Computed values

Cd$_3$Mg$_3$S$_5$Se (Pm), neutral Cd vacancy ($\mathrm{V_{Cd}}$) (next to 3 S and 1 Se), 24 atoms/cell by DFT-PBEsol (remark: doubtful: the moment doesn't fit the electron count, so bands are partly filled on this k-mesh) → net magnetic moment of the simulation cell (spin only) 0.784 Bohr magnetons, highest spin magnetic moment among all atomic sites 0.200 Bohr magnetons
Al$_3$Cu$_2$Ir$_2$Ru$_3$ (P-1), neutral Ir vacancy ($\mathrm{V_{Ir}}$), 30 atoms/cell by DFT-r2SCAN → mean outward displacement of first-shell atoms from the defect site -0.130 angstrom, maximum change in position of a host atom 0.214 angstrom
La$_2$MgY (P4mm), (110) facet, t$_{film}$ = 7.8 Å by DFT-HSE06 → calculated E$_g$ 0.00 eV
GaLa$_3$MnSe$_7$ (P6$_3$), Cl dopant on a Se site ($\mathrm{Cl_{Se}}$) (site 2 of 3), 1 out of 28 by DFT-HSE06 (remark: not the ground state) → calculated maximum gap around the Fermi energy 1.706 eV, calculated energy separation between the highest filled and lowest empty states 0.481 eV, net magnetic moment of the simulation cell (spin only) 19 Bohr magnetons, highest spin magnetic moment among all atomic sites 4.532 Bohr magnetons
As$_2$GaIn$_2$P (P3m1), neutral antisite Ga on the In sublattice ($\mathrm{Ga_{In}}$) (site 1 of 4), 48 atoms/cell by r2SCAN0 → calculated maximum gap around the Fermi energy 1.349 eV, calculated energy separation between the highest filled and lowest empty states 1.349 eV
Cu$_2$HgSe$_2$SnTe$_2$ (C2), Br dopant on a Se site ($\mathrm{Br_{Se}}$), 1 out of 8 by DFT-r2SCAN → cell length a 13.58 angstrom, lattice constant b 6.042 angstrom, c lattice constant 6.073 angstrom, average distance from the dopant site to its 4 nearest neighbors 2.822 angstrom, change in average atomic volume 1.385 %
LaYZn2In2 (11-20) surface (P-3m1, trigonal), 9.3 Å film by AM05 (remark: doubtful: it includes the strain energy of another functional's geometry) → surface formation energy 1.28 J/m²
As5P (Aem2), sheet, 1 layer by PET-MAD-S 1.6+D3(BJ) (machine-learned potential) → enthalpy of formation 0.14 eV atom⁻¹
Sr4Au2N (I4/mmm) by DFT-PBEsol → lowest zone-center optical phonon frequency (negative if imaginary) 39.98 1/cm
Al$_2$Ca$_6$GaLa$_3$N$_3$ (C2/m) by PET-MAD-S 1.6 (machine-learned potential) → enthalpy of formation -0.82 eV atom⁻¹
FrTlCl3 (R-3), Ga substituting for Tl (site 1 of 2), 1 in 6 by DFT-PBEsol → cell length a 7.782 angstrom, average distance from the dopant site to its 6 nearest neighbors 2.380 angstrom, change in average atomic volume -2.639 %
C$_4$Sc$_2$Zr$_3$ (C2/m), Ta dopant on a Zr site ($\mathrm{Ta_{Zr}}$) (6-fold site), 1 out of 9 by AM05 (remark: doubtful: it includes the strain energy of another functional's geometry) → ΔE$_{sub}$ -0.21 eV